First-principles data

With DFT-r2SCAN, we obtain for Ti$_{2}$IrAg$_{2}$ in No. 139 a shear modulus μ of 60 GPa and a Young's modulus E of 158 GPa.

With r2SCAN+rVV10, we obtain for Cs2Sc4O7 in C2/m a total magnetic moment per atom of 0.00 Bohr magnetons per atom.

With DFT-r2SCAN, we obtain for ZrVB$_{4}$ (211) in No. 55 a WF of 4.39 eV.

With DFT-r2SCAN, we obtain for Mg$_{3}$Hf$_{5}$O$_{13}$ (10$\bar{1}$) in No. 2 a surface energy of 1.45 J m⁻².

Calculations on Mg$_{9}$Sb$_{2}$AsN$_{3}$ in No. 65 with r2SCAN+rVV10 yield a total magnetic moment per atom of 0.00 Bohr magnetons per atom.

Calculations on Na2Sc5S6 in R-3m with r2SCAN+rVV10 yield a crystal density of 2.99 g/cc, an energy above the convex hull of competing phases of 24 meV/atom, a cohesive energy (E$_{coh}$) of 5.15 eV atom⁻¹ and a density of states at the Fermi energy of 0.39 per eV per atom.

With DFT-r2SCAN, we obtain for HfTi4N5 in C2/m an enthalpy of formation of -1.92 eV atom⁻¹.

Calculations on CsLuSc$_{4}$Zr$_{2}$N$_{8}$ in No. 166 with DFT-r2SCAN yield a crystal density of 6.15 g/cc, an energy above the convex hull of competing phases of 34 meV/atom and a cohesive energy (E$_{coh}$) of 6.28 eV atom⁻¹.